DFT results

ZrSnTe (P4/nmm) by r2SCAN+rVV10 → elongation ratio of the Wulff shape 1, degree of flatness of the equilibrium particle shape 1.61, Wulff area fraction of the main facet family 41 %, Wulff-averaged surface energy 0.812 J/m2, energy of formation of a 5 nm nanocrystal -0.660 eV atom⁻¹, particle sphericity from the Wulff construction 0.88
Cd3ZnTe4 (I-42m) by r2SCAN+rVV10 → elongation ratio of the Wulff shape 1, degree of flatness of the equilibrium particle shape 1.01, Wulff area fraction of the main facet family 65 %, Wulff-averaged surface energy 0.39 J/m2, energy of formation of a 5 nm nanocrystal -0.412 eV atom⁻¹, particle sphericity from the Wulff construction 0.91
Cu5In (P-62m) by r²SCAN → elongation ratio of the Wulff shape 1.03, degree of flatness of the equilibrium particle shape 1, Wulff area fraction of the main facet family 33 %, Wulff-averaged surface energy 1.31 J/m2, energy of formation of a 5 nm nanocrystal 0.147 eV atom⁻¹, particle sphericity from the Wulff construction 0.96
Sr2Au6Si3 (P-62m) by r²SCAN (remark: with most of the surface rearranged) → elongation ratio of the Wulff shape 1.13, degree of flatness of the equilibrium particle shape 1, Wulff area fraction of the main facet family 55 %, Wulff-averaged surface energy 0.84 J/m2, energy of formation of a 5 nm nanocrystal -0.381 eV atom⁻¹, particle sphericity from the Wulff construction 0.95
TaRe (Cmmm) by r²SCAN → elongation ratio of the Wulff shape 1.02, degree of flatness of the equilibrium particle shape 1.082, Wulff area fraction of the main facet family 30 %, Wulff-averaged surface energy 3.24 J/m2, energy of formation of a 5 nm nanocrystal 0.153 eV atom⁻¹, particle sphericity from the Wulff construction 0.96
YbAuSn (P-6m2) by r2SCAN+rVV10 → elongation ratio of the Wulff shape 1, degree of flatness of the equilibrium particle shape 1.18, Wulff-averaged surface energy 1.174 J/m2, energy of formation of a 5 nm nanocrystal -0.628 eV atom⁻¹, particle sphericity from the Wulff construction 0.95
Y3ThBi4 (Cmmm) by r2SCAN+rVV10 → elongation ratio of the Wulff shape 1.04, degree of flatness of the equilibrium particle shape 1.003, Wulff-averaged surface energy 0.69 J/m2, energy of formation of a 5 nm nanocrystal -0.847 eV atom⁻¹, particle sphericity from the Wulff construction 0.81
LaY2Ir (Pnma) by r²SCAN → elongation ratio of the Wulff shape 1.13, degree of flatness of the equilibrium particle shape 1.08, Wulff area fraction of the main facet family 19 %, Wulff-averaged surface energy 0.99 J/m2, energy of formation of a 5 nm nanocrystal -0.353 eV atom⁻¹, particle sphericity from the Wulff construction 0.97